DFT results

1. Fe4Co3Ni (space group P4/mmm): PBEsol (remark: doubtful: it includes the strain energy of another functional's geometry) E_f 0.01 eV per atom
2. YGaN2 (space group I41/amd): PBE E_f -0.77 eV per atom
3. hexagonal MoReTe4 (space group #187): SCAN (remark: doubtful: it includes the strain energy of another functional's geometry) E_f -0.03 eV per atom
4. orthorhombic Au3NbS2Te2 (space group #35): PBEsol E_f -0.08 eV per atom
5. Ga2B2N3P (space group P3m1): PET-OMat-S (machine-learned potential) (remark: doubtful: it includes the strain energy of another functional's geometry) E_f -0.09 eV per atom
6. rhombohedral AuGaSSe (space group #160): PBE+D4 (remark: doubtful: it includes the strain energy of another functional's geometry) E_f -0.28 eV per atom
7. rhombohedral Mg6CdO7 (space group #166): MACE-MPA-0 (machine-learned potential) E_f -2.57 eV per atom
8. orthorhombic Cu3In3Sb2 (space group #25): TPSS (remark: doubtful: it includes the strain energy of another functional's geometry) E_f 0.14 eV per atom
9. tetragonal LaNbC2 (space group #123): MACE-MPA-0 (machine-learned potential) E_f 0.18 eV per atom
10. hexagonal LiAgSn (space group #194): r2SCAN (remark: doubtful: it includes the strain energy of another functional's geometry) E_f -0.21 eV per atom
11. tetragonal Cd2Mn2PAs (space group #99): PBEsol E_f -0.10 eV per atom
12. trigonal Co2Ag2AlBi (space group #156): SevenNet-l3i5 (machine-learned potential) E_f 0.03 eV per atom
13. β-NaFeO2-type MgSiN2: AM05 E_f -1.34 eV per atom
14. nickeline (NiAs) (space group P63/mmc): revPBE E_f -0.24 eV per atom [experimental value: formation enthalpy = -73.3 kJ/mol (298.15 K)]
15. cubic Co2SiO4 (space group #227): LDA (remark: doubtful: it includes the strain energy of another functional's geometry) E_f -1.82 eV per atom [experimental value: Co2SiO4 (olivine, Pnma): formation enthalpy = -1412 kJ/mol (298.15 K)]
16. hexagonal Rh6AgNi (space group #187): PBEsol E_f 0.22 eV per atom